DFT results

At the GW (G0W0@PBE) level, CsCl-type RbI in Pm-3m (biaxial ε_∥ = -1%, (001) plane) shows a theoretical electronic band gap of 5.6 eV. Experiment gives unstrained RbI (NaCl structure, Fm-3m) a band gap of 6.3 eV.

According to DFT (PBEsol), IrCo5 in Cmmm (-3% uniaxial strain along [100]) has a density of states N(E) averaged over approximately E_F ± 0.2 eV of 1.417 states/eV per atom, an electron spin polarization in an energy window around E_F of -28.26 %, a largest atomic spin magnetic moment of 1.542 μ_B, a strain energy of 5.948 meV atom⁻¹ and a uniaxial stress (+ tensile, − compressive) of -5.661 GPa.

According to DFT (PBEsol), MgCuF4 in Cmmm has a theoretical electronic band gap of 0.0 eV.

According to DFT-LDA, Mn2ZrSnO6 in R3 has a net spin moment of 0.0 Bohr magnetons per atom.

At the DFT (PBEsol) level, filled skutterudite LaFe4P12 (+2.25% biaxial strain in (001), no Poisson relaxation) (remark: doubtful) shows a density of states N(E) averaged over approximately E_F ± 0.4 eV of 0.306 states/eV per atom.

At the DFT (PBE) level, HfSiCSn in Pmm2 shows an E_f of 0.4 eV per atom.

According to DFT (PBEsol), MgSiAs2O8 in Amm2 (remark: doubtful) has a directionally averaged hole effective mass (harmonic mean) of 2.899 m_e.

According to DFT-LDA, Sn2SSe2Te in P3m1 has a density of states N(E) averaged over approximately E_F ± 0.2 eV of 0.476 states/eV per atom.